Crystal & Theory & Interface energy [J/m²] \\
\hline
Mo/CdZnTe$_2$ (001) Schottky contact & r2SCAN & 1.34 \\
Sn on ZnO(000-1) & r2SCAN & 0.70 \\
TiCu/F-terminated diamond (110) Schottky contact & r2SCAN & -4.68 \\
TiN/H-terminated diamond (001) Schottky contact & r2SCAN & 2.73 \\